DFT results

SevenNet-l3i5+D3(BJ) (machine-learned potential) predicts that neutral interstitial tellurium in BiSb₃S₃Te₃ in Cm (30-atom supercell, elemental reference states) has a formation energy of 0.92 eV. r2SCAN+rVV10 predicts that a neutral silver monovacancy (3-fold site) in Ag₅HgSbO₆ in P3̄1c (26-atom supercell, elemental reference states) (remark: doubtful: it includes the strain energy of another functional's geometry) has a formation energy of 1.45 eV. PBE+D3 gives a neutral Au vacancy in Li3Au in Fm-3m (32-atom cell, Au-rich) (remark: doubtful: it includes the strain energy of another functional's geometry) a formation energy of 2.19 eV. rSCAN gives a neutral Te vacancy in a sheet of WSeTe (36-atom cell, from the pure elements) (remark: doubtful: it includes the strain energy of another functional's geometry) a formation energy of 2.11 eV. MACE-MPA-0 (machine-learned potential) gives a neutral Al-on-In antisite in Cu2InAlO4 in R-3m (32-atom cell, from the pure elements) a formation energy of -3.96 eV. SevenNet-0 (machine-learned potential) gives a neutral hafnium monovacancy (6-fold site) in Ba₂Hf₇O₁₆ in R3̄ (25-atom supercell, elemental reference states) a formation energy of 17.26 eV. PBE+D3 gives a neutral N vacancy (site 3 of 4) in InAl3N4 in P3m1 (32-atom cell, from the pure elements) (remark: doubtful: it includes the strain energy of another functional's geometry) a formation energy of 5.79 eV. PBE predicts that a neutral tantalum monovacancy in TiTaC₂ in Pmm2 (32-atom supercell, elemental reference states) has a formation energy of 3.76 eV. r2SCAN gives a neutral nickel monovacancy in NiCu₂Al in F4̄3m (32-atom supercell, elemental reference states) (remark: doubtful: it includes the strain energy of another functional's geometry) a formation energy of 0.85 eV. PET-MAD-S 1.6 (machine-learned potential) predicts that a neutral sulfur monovacancy (site 1 of 2) in 4H-ZnS (32-atom simulation cell, Zn-rich chemical potentials) has a formation energy of 2.07 eV. PBE+D3(BJ) gives a neutral sulfur monovacancy (site 1 of 2) in Pt₃S₂Se₄ in P3m1 (36-atom supercell, elemental reference states) a formation energy of 1.98 eV. PET-OMat-S (machine-learned potential) predicts that a neutral nitrogen monovacancy (site 4 of 6) in ordered Ga₀.₅Al₀.₅N in Cm (36-atom supercell, elemental reference states) has a formation energy of 4.64 eV.